- Mg3ZnS4 (Pm-3m), -1.5% biaxial strain in the (001) plane: GGA-PBE computed band gap 0.2 eV
- Al1 Ni4 Y1 (P-6m2): GGA-PBE computed band gap 0.0 eV
- Cr1 Se2 Te2 V1 (P-6m2), biaxially strained by -3% in the (0001) plane: GGA-PBE computed band gap 0.0 eV
- Ga3 P1 Sb2 (P3m1), in the Ga3AsSb2 lattice: LDA computed band gap 0.0 eV
- Co1 Ni3 Pd2 (Amm2), biaxially strained by -1.2% in the (001) plane: vdW-DF-cx computed band gap 0.0 eV
- Pb1 S3 V1 (Pm-3m): SCAN computed band gap 0.0 eV
- Bi2 Sb4 Se2 Te7 (Cm), biaxially strained by -1.5% in the (100) plane: PBE+D3(BJ) (remark: doubtful: the gap is so narrow that the bands may be crossed or inverted) computed band gap 0.1 eV
- Nb1 Te4 W1 (P-6m2), +2% (0001) biaxial strain, out-of-plane dimension fixed: GGA-PBEsol computed band gap 0.0 eV
- GeSb2SeTe3, sheet: PBE0@PBE computed band gap 1.5 eV
- ordered Ge0.3Si0.7 (Cm), biaxially strained by -2% in the (100) plane: GGA-PBE computed band gap 0.3 eV; vs experimental value: Ge0.3Si0.7 (alloy, amorphous): optical gap = 1.5 eV (film, hydrogenated (a-Si1-xGex:H))
- Mg1 O6 V2 (C2/m), under 2 GPa pressure: HSE03 computed band gap 3.6 eV
- K5Cl4I (R-3m), at 2 GPa: vdW-DF-cx computed band gap 4.0 eV